DFT results

[DFT-r2SCAN] CsCl-type HoRh: superconducting transition temperature for μ* = 0.10 without 4f moments = 0.00 K, superconducting transition temperature for μ* = 0.16 without 4f moments = 0.00 K